According to rev-vdW-DF2, the band of the Si-O stretch of OH bonded to Si (3 modes per cell) at the reacting site before the step O-H* + O-Hf(OH)3* → (O)2Hf(OH)2* + H2O (earlier: HfCl4 binds at O-H and loses Cl as HCl, then H2O replaces the grafted group's Cl with OH, releasing HCl (three times)) on a-SiO2 surface at a coverage of 4.1 OH/nm² (1.5 nm² cell) (remark: such values missed their lab check in r2SCAN+rVV10; one small patch, and a learned potential made the glass) has a harmonic wavenumber (intensity-weighted mean) of 948 cm-1.